Computed values

## amorphous InGaZnO4 cooled from the melt at 3 K/ps, Ga atom (bonded to 4 O; 3.80 Å from the defect) at an O vacancy holding one H (charge +1; as H on metal; the missing O was bonded to 3 In; nearest metals In at 2.1 Å, In at 2.1 Å, In at 2.2 Å, Zn at 2.9 Å and Ga at 3.4 Å)
r2SCAN meta-GGA results
remark: such values missed their lab check; a learned potential made the glass
quadrupole interaction constant C_Q of the ⁷¹Ga nucleus: -19.8 MHz
EFG asymmetry parameter η: 0.48